First-principles data

crystal; space group; theory; result
Pt5Zn2Sn; Pbam; r²SCAN; "main component Vzz of the EFG tensor at Zn 2.38 ×10²¹ V/m²; EFG asymmetry parameter η at the Zn site 0.63; size of the Zn NMR quadrupolar coupling CQ 7.01 MHz; maximum zinc nuclear quadrupole resonance (NQR) frequency 1.97 MHz; main component Vzz of the EFG tensor at Sn -10.9 ×10²¹ V/m²; EFG asymmetry parameter η at the Sn site 0.97"
BaScF6; R-3m; r²SCAN; "main component Vzz of the EFG tensor at Ba 11.5 ×10²¹ V/m²; EFG asymmetry parameter η at the Ba site 0.00; size of the Ba NMR quadrupolar coupling CQ 65.5 MHz; maximum barium nuclear quadrupole resonance (NQR) frequency 32.8 MHz; main component Vzz of the EFG tensor at Sc -2.82 ×10²¹ V/m²; EFG asymmetry parameter η at the Sc site 0.00"
Fe3Co2Ir3; Pmmm; r²SCAN; "main component Vzz of the EFG tensor at Co 0.91 ×10²¹ V/m²; EFG asymmetry parameter η at the Co site 0.72; size of the Co NMR quadrupolar coupling CQ 9.27 MHz; maximum cobalt nuclear quadrupole resonance (NQR) frequency 1.88 MHz"
Fe2RhPt6; C2/m; r²SCAN; "main component Vzz of the EFG tensor at Fe 0.64 ×10²¹ V/m²; EFG asymmetry parameter η at the Fe site 0.84; main component Vzz of the EFG tensor at Rh -3.33 ×10²¹ V/m²; EFG asymmetry parameter η at the Rh site 0.31"